DFT results

Ag<sub>2</sub>PbO<sub>2</sub> (C2/c) by r2SCAN + SOC → equilibrium electron-hole pair density of the undoped crystal at 900 K 1.4e+16 per cm³
NaBaBi (P-62m) by HSE06 + SOC → thermopower of the undoped material at room temperature assuming DOS-proportional scattering -761 μV/K, thermopower of the undoped material at 600 K assuming DOS-proportional scattering -403 μV/K, thermopower of the undoped material at 900 K assuming DOS-proportional scattering -267 μV/K
4H-SiC by DFT-r2SCAN → highest LO frequency of the IR-active modes 978 cm^-1 [observed: SiC (cubic, F-43m): zone-centre LO phonon = 972 cm⁻¹]
HfTe<sub>5</sub> (Cmcm) by r2SCAN+rVV10 → phonon free energy F<sub>ph</sub>(50 K) 18 meV per atom, phonon free energy F<sub>ph</sub>(100 K) 10 meV per atom, phonon free energy F<sub>ph</sub>(200 K) -20 meV per atom, phonon free energy F<sub>ph</sub>(298 K) -62 meV per atom, phonon free energy F<sub>ph</sub>(600 K) -235 meV per atom, phonon free energy F<sub>ph</sub>(1000 K) -524 meV per atom
Zn<sub>2</sub>SnSiAs<sub>4</sub> (I-4), CB electrons by r2SCAN + SOC → Seebeck coefficient at 900 K and a carrier concentration of 1e+18 cm⁻³ -488 μV/K, Seebeck coefficient at 900 K and a carrier concentration of 1e+19 cm⁻³ -317 μV/K, Seebeck coefficient at 900 K and a carrier concentration of 1e+20 cm⁻³ -189 μV/K
Y2Cl3 (C2/m), at 600 K by r2SCAN+rVV10 → κ<sub>L</sub> along a in a single 100 nm grain 0.93 W/(m K), κ<sub>L</sub> ∥ b (within one 100 nm grain) 2.5 W/(m K), intragranular κ<sub>lat</sub> along the c axis (grain size 100 nm) 1.1 W/(m K)
SmAsO4 (I41/a), holes by r2SCAN + SOC → Seebeck coefficient at room temperature and a carrier concentration of 1e+18 cm⁻³ 756 μV/K, Seebeck coefficient at room temperature and a carrier concentration of 1e+19 cm⁻³ 558 μV/K, Seebeck coefficient at room temperature and a carrier concentration of 1e+20 cm⁻³ 361 μV/K, Seebeck coefficient at room temperature and a carrier concentration of 1e+21 cm⁻³ 176 μV/K
Mg<sub>2</sub>GeSiN<sub>4</sub> (Pmn2<sub>1</sub>) by DFT-r2SCAN → average on-site IFC (Mg) 199 N/m, average on-site IFC (Ge) 432 N/m, average on-site IFC (Si) 519 N/m, average on-site IFC (N) 330 N/m
half-Heusler LiCdAs (F-43m) by DFT-r2SCAN → average phonon frequency of the Li atoms 265 cm^-1, average phonon frequency of the Cd atoms 96 cm^-1, average phonon frequency of the As atoms 150 cm^-1
Sr2VS4 (Pnn2) by r2SCAN+rVV10 → gravimetric heat capacity at constant volume (298 K) 0.449 J/(g K)
GeSb<sub>2</sub>Te<sub>4</sub> (R3m) by r2SCAN + SOC (remark: The undoped crystal's own electrons and holes change the coefficient by 10 μV/K or more up to 10¹⁹ per cm³ at 300 K, up to 10²⁰ at 600 K and up to 10²⁰ at 900 K, and the second set's often at heavier doping and lower temperature too. Those values hang on the overlap, and on giving electrons and holes the same relaxation time. r2SCAN can close a real gap. HSE06 gives these bands no gap) → intrinsic Seebeck coefficient along the a axis at room temperature 3 μV/K, intrinsic Seebeck coefficient along the a axis at 600 K 13 μV/K, intrinsic Seebeck coefficient along the a axis at 900 K 10 μV/K, S<sub>c</sub> (undoped, 300 K) 54 μV/K, S<sub>c</sub> (undoped, 600 K) 88 μV/K, S<sub>c</sub> (undoped, 900 K) 84 μV/K
CuZnCr<sub>4</sub>S<sub>8</sub> (F-43m) by DFT-r2SCAN → d<sub>NN</sub>(Cu–S) 2.28 Å, d<sub>NN</sub>(Zn–S) 2.31 Å, d<sub>NN</sub>(Cr–S) 2.39 Å
C<sub>8</sub>H<sub>16</sub>Au<sub>2</sub>N<sub>8</sub>Zn (C2/m), positive charge carriers (holes) by r2SCAN + SOC → Seebeck coefficient at room temperature and a carrier concentration of 1e+18 cm⁻³ 605 μV/K, Seebeck coefficient at room temperature and a carrier concentration of 1e+19 cm⁻³ 406 μV/K, Seebeck coefficient at room temperature and a carrier concentration of 1e+20 cm⁻³ 209 μV/K, Seebeck coefficient at room temperature and a carrier concentration of 1e+21 cm⁻³ 14 μV/K
ordered Ga<sub>1.5</sub>Al<sub>0.5</sub>O<sub>3</sub> (P-1) by DFT-r2SCAN → Ga root mean square displacement (1D RMSD) at 0 K 0.035 Å, Al root mean square displacement (1D RMSD) at 0 K 0.043 Å, O root mean square displacement (1D RMSD) at 0 K 0.051 Å
NbSb3(PO4)6 (R3) by DFT-r2SCAN (remark: signs depend on the cell's orientation) → piezoelectric matrix element d<sub>11</sub> (strain-charge form) -3.5 pC/N, piezoelectric matrix element d<sub>14</sub> (strain-charge form) 0.3 pC/N, piezoelectric matrix element d<sub>15</sub> (strain-charge form) -9.1 pC/N, piezoelectric matrix element d<sub>22</sub> (strain-charge form) 7.9 pC/N, piezoelectric matrix element d<sub>31</sub> (strain-charge form) 0.8 pC/N, piezoelectric matrix element d<sub>33</sub> (strain-charge form) -0.4 pC/N
Bi<sub>2</sub>FeO(SeO<sub>3</sub>)<sub>2</sub>Cl<sub>3</sub> (P2<sub>1</sub>/m) by r2SCAN+U+rVV10 → Bi a-axis RMS displacement at 298 K 0.105 Å, rms displacement of Bi along the b axis at 298 K 0.097 Å, rms displacement of Bi along c at 298 K 0.119 Å, Fe a-axis RMS displacement at 298 K 0.092 Å, rms displacement of Fe along the b axis at 298 K 0.073 Å, rms displacement of Fe along c at 298 K 0.091 Å